Calculated properties

Formula & Space group & System & experiment & Functional & Remark & Result \\
\hline
unsupported (111) nanosheet comprising 5 cationic layers of orthorhombic Pbcn-HfO2 & - & Miller indices refer to a 4.9 × 5.7 × 5.2 Å cell, 2 O per 48 Å² cell on each surface replaced by 2 F each & - & one-shot HSE06 on r2SCAN+rVV10 orbitals and geometries & not checked against measurements & surface energy γ (mean of both faces, relative to the crystal and free HF and H2O at 0 K) -0.23 J/m^2; E − E_ref (ref.: bulk monoclinic P21/c with isolated HF and H2O at 0 K) -3.0 meV per cation; total energy of the corresponding bulk phase relative to the bulk m-phase (P21/c) 65.4 meV per cation; reaction energy relative to the bare film per O replaced by 2 F, consuming HF and releasing H2O (negative if favorable) -2.377 eV; shift in bulk-based ionization potential from the bare-slab value (averaged over both surfaces) 1.33 eV \\
free-standing (110) film of 3 cation layers cut from zinc blende (F-43m) ZnO & - & orientation given in the axes of a 4.5 × 4.5 × 4.5 Å cell, both faces clean & - & PBEsol on r2SCAN+rVV10 geometries & not checked against measurements & surface energy γ (mean of both faces) 1.08 J/m^2; ΔE vs. bulk WZ (P63mc) 670.1 meV per cation; energy of the crystal that it was cut from relative to the bulk wurtzite (P63mc) phase 13.9 meV per cation; abs. face-to-face vacuum-level offset 0.00 eV \\
free-standing (001) slab of polar orthorhombic (Pca21) Hf0.5Zr0.5O2 with 6 cation layers & - & polarization along the c axis, alternating Hf/Zr layers, per 26 Å² surface cell: 4 adsorbed H2O per side, 1 H⁺ moved from the positive to the negative side & - & r2SCAN+rVV10 & not checked against measurements & surface energy γ (mean of both faces, relative to the crystal and free H2O at 0 K) -1.07 J/m^2; energy with respect to the bulk monoclinic (P21/c) phase and isolated H2O at 0 K -255.4 meV per cation; total energy of the corresponding bulk phase relative to the bulk m-phase (P21/c) 39.3 meV per cation \\
orthorhombic rhodium silicide Rh2Si(102) slab & Pnma & outer planes as cut: Rh/Rh/Rh/Rh at depths of 0.0/0.1/0.3/0.7 Å, axes: 5.5 × 3.9 × 7.4 Å & - & optB88-vdW//rev-vdW-DF2 & not checked against measurements & surface energy γ (at mid-range chemical potentials) 2.40 J/m^2 \\
NbAl3 & I4/mmm & (101) surface, outer planes as cut: Al/Nb/Al/Al at depths of 0.0/0.9/1.8/2.6 Å, axes: 3.8 × 3.8 × 8.6 Å & - & rev-vdW-DF2 & not checked against measurements & surface energy γ (at mid-range chemical potentials) 2.52 J/m^2; surface energy γ (Al-poor limit) 2.41 J/m^2; surface energy γ (Al-rich limit) 2.63 J/m^2 \\
β-Ga2O3 film (C2/m phase, (-201) orientation, free-standing, 6 cation layers) & - & indexed on a 12.2 × 3.0 × 5.8 Å cell, 2×1 cell, with 2 × (O replaced by 2 F) on each face per 45 Å² cell & - & LDA on r2SCAN+rVV10 geometries & not checked against measurements & surface energy γ (mean of both faces, relative to the crystal and free HF and H2O at 0 K) -0.17 J/m^2; energy relative to the bulk β (C2/m) phase and free HF and H2O at 0 K -38.9 meV per cation; reaction energy relative to the bare film per O replaced by 2 F, consuming HF and releasing H2O (negative if favorable) -1.738 eV; abs. face-to-face vacuum-level offset 0.00 eV \\
free-standing α-PbO2-type (Pbcn) SnO2(001) slab with 7 cation layers & - & orientation given in the axes of a 4.7 × 5.7 × 5.2 Å cell, both faces clean & - & PBEsol on r2SCAN+rVV10 geometries & not checked against measurements & surface energy γ (mean of both faces) 1.56 J/m^2; energy with the rutile-structured bulk (P42/mnm) taken as zero 418.1 meV per cation; E_bulk(parent crystal) − E_bulk(rutile, P42/mnm) 42.4 meV per cation; abs. face-to-face vacuum-level offset 0.00 eV \\
substrate-free ZrO2 film 8 cation layers thick, cut parallel to the (101) plane of the monoclinic P21/c crystal & - & adsorbate-free & - & r2SCAN on r2SCAN+rVV10 geometries & not checked against measurements & surface energy γ (mean of both faces) 1.70 J/m^2; energy above the bulk monoclinic (P21/c) polymorph 549.2 meV per cation; abs. face-to-face vacuum-level offset 0.01 eV \\
freestanding (110)-oriented cubic fluorite CeO2 (Fm-3m) film 8 cation layers thick & - & adsorbate density 2 H2O/42 Å² on each face & - & r2SCAN+rVV10 & this method missed its lab check & surface energy γ (mean of both faces, relative to the crystal and free H2O at 0 K) 0.54 J/m^2; ΔE_ads per H2O vs. the bare slab (exothermic if negative) -1.160 eV \\
tetragonal Mo5Si3 (pentamolybdenum trisilicide) & I4/mcm & (101) face, outer planes as cut: Si/Mo/MoSi/Mo at depths of 0.0/0.3/0.4/0.5 Å, axes: 9.7 × 9.7 × 4.9 Å & - & r2SCAN+rVV10//rev-vdW-DF2 & not checked against measurements & surface energy γ (at mid-range chemical potentials) 2.77 J/m^2 \\
Al & Fm-3m & (557) surface, unreconstructed, vicinal to (111) & Al (Fm-3m): mean surface energy 1.08 J/m² (solid at melting point) & PBEsol & not checked against measurements & surface energy γ 1.06 J/m^2 \\
orthorhombic NiSi (nickel monosilicide) & Pnma & (201) face, outer planes as cut: Si/Si/Ni/Si at depths of 0.0/0.3/0.6/0.8 Å, axes: 5.2 × 3.4 × 5.6 Å & - & RPBE//rev-vdW-DF2 & not checked against measurements & surface energy γ (at mid-range chemical potentials) 1.75 J/m^2 \\